W2C (Pbcn): theory against experiment

Resistivity at 300 K. Experiment gives 76 μΩ cm (orthorhombic). Calculations give 40 μΩ cm with PBEsol with spin–orbit coupling, 33 μΩ cm with r2SCAN and 45.88 μΩ cm with the Boltzmann equation for a metal (on r²SCAN's electron-phonon coupling, with PBEsol's spin-orbit correction).

Band gap. Experiment gives 0 eV (orthorhombic, metallic, no gap). Calculations give 0.00 eV with AM05, 0.00 eV with RPBE, 0.00 eV with WC, 0.00 eV with LDA, 0.00 eV with PW91, 0.00 eV with r2SCAN, 0.00 eV with PBE, 0.00 eV with r²SCAN+SOC, 0.00 eV with PBEsol, 0.00 eV with LAK, 0.00 eV with OFR2, 0.00 eV with LDA (VWN), 0.00 eV with HSE06 and 0.00 eV with rev-vdW-DF2.

Thermal expansion at 300 K. In the lab it is 5.8 10⁻⁶/K (orthorhombic). Calculations give 5.1 10⁻⁶/K with r2SCAN.